Computed values

## PbFI, 2D slab
HSE results
unit cell dimension a: 4.194 Å
mean nearest-neighbour distance: 2.834 Å
thickness between the outermost atoms: 6.180 Å

## Hf$_{5}$Ta$_{4}$ (No. 164)
r²SCAN results
atomic volume: 20.3 Å3/atom

## V6NiP (Pm-3)
r2SCAN+rVV10 results
net spin moment: 0.38 μB/atom

## MgAsP (No. 21), [001]–[010] shear strain: +2.25%
r2SCAN+rVV10 results
onset of the high-absorption region (α ≥ 10/μm): 2.327 eV
reflectance R at λ = 589 nm: 33.99 %
refractive index at 589 nm: 3.786
absorption index k at 589 nm: 0.193
refractive index at 193 nm: 1.569
absorption index k at 193 nm: 2.555

## Sc$_{2}$Rb$_{2}$P$_{2}$S (No. 139)
LDA results
DOS near E$_{F}$ (about ±0.2 eV): 0.335 states/eV per atom

## ZnMn$_{3}$ (No. 166)
GGA-PBEsol results
DOS near E$_{F}$ (about ±0.2 eV): 1.040 states/eV per atom
mean Fermi speed: 2.785 10⁵ m/s
spin polarization around the Fermi energy: 15.39 %
largest on-site spin moment: 0.642 Bohr magnetons
MAE (positive for easy axis): 0.013 meV atom⁻¹
magnetocrystalline anisotropy constant K (K > 0 for an easy axis): 0.185 MJ/m³

## Cu$_{2}$Mg$_{3}$O$_{5}$ (No. 71)
r²SCAN results
DOS near E$_{F}$ (about ±0.2 eV): 0.209 states/eV per atom

## Ni$_{3}$Cu$_{3}$V$_{2}$ (No. 47)
PET-OMat-S (machine-learned potential) results
atomic volume: 12.1 Å3/atom